With LDA, we obtain for tetragonal P42/nmc Hf0.5Zr0.5O2 with Ba and W substituting 6.25% and 6.25% of the cations, respectively (relaxed lattice parameters and positions (zero stress), one Hf14Zr14Ba2W2O64 SQS, no configurational averaging) (remark: not checked against measurements; the tetragonal cell is distorted, and is tetragonal only on average) a one third of the trace of the optical dielectric tensor of 5.43.
Calculations on (Sr, Ta) co-doped monoclinic Hf0.5Zr0.5O2 (P21/c) with 6.25% Sr and 12.5% Ta on the cation sites (relaxed lattice parameters and positions (zero stress), one Hf13Zr13Ta4Sr2O64 SQS, no configurational averaging) with r²SCAN+rVV10 (remark: not checked against measurements) yield a one third of the trace of the optical dielectric tensor of 4.78.
Calculations on (Mg, Ta) co-doped monoclinic Hf0.5Zr0.5O2 (P21/c) with 6.25% Mg and 12.5% Ta on the cation sites (relaxed lattice parameters and positions (zero stress), one Hf13Zr13Ta4Mg2O64 SQS, no configurational averaging) with HSE06 (remark: not checked against measurements) yield a one third of the trace of the optical dielectric tensor of 4.40.
Calculations on vacancy-compensated Ho-doped Pca2₁ Hf0.5Zr0.5O2, Ho on 18.8% of cation sites and vacancies on 4.69% of O sites (relaxed lattice parameters and positions (zero stress), one Hf13Zr13Ho6O61 SQS, no configurational averaging) with HSE06 (remark: not checked against measurements; the polar phase is strongly distorted; a more distorted form of the stress-free polar phase is lower) yield a one third of the trace of the optical dielectric tensor of 4.36.
Calculations on the polar Pca2₁ phase of ZrO2 with 3.12 cat.% Ba and 3.12 cat.% W (relaxed lattice parameters and positions (zero stress), one Zr30BaWO64 SQS, no configurational averaging) with r2SCAN (remark: not checked against measurements) yield a one third of the trace of the optical dielectric tensor of 5.07.
With r²SCAN+rVV10, we obtain for Ce-doped tetragonal ZrO2 (P42/nmc, 12.5% cation substitution) with dopants sequentially filling adjacent cation planes perpendicular to the a axis of the polar phase (no external stress, supercell composition Zr28Ce4O64) (remark: not checked against measurements) a one third of the trace of the optical dielectric tensor of 5.35.
Calculations on the polar Pca2₁ phase of Hf0.5Zr0.5O2 with 12.5 cat.% Sc and 6.25 cat.% Mo (relaxed lattice parameters and positions (zero stress), one Hf13Zr13Sc4Mo2O64 SQS, no configurational averaging) with HSE06 (remark: not checked against measurements) yield a one third of the trace of the optical dielectric tensor of 4.64.
Calculations on t-phase Hf0.5Zr0.5O2 (P42/nmc) with 6.25% K (cation-site basis) and 4.69% compensating O vacancies (O-site basis) (relaxed lattice parameters and positions (zero stress), one Hf15Zr15K2O61 SQS, no configurational averaging) with HSE06 (remark: not checked against measurements; the tetragonal cell is distorted, and is tetragonal only on average) yield a one third of the trace of the optical dielectric tensor of 4.41.
Calculations on monoclinic (P21/c) Hf0.5Zr0.5O2 with Y on 6.25% of the cation sites and Cl on 3.12% of the anion sites (stress-free, one quasi-random Hf15Zr15Y2O62Cl2 cell) with HSE06 (remark: not checked against measurements) yield a one third of the trace of the optical dielectric tensor of 4.41.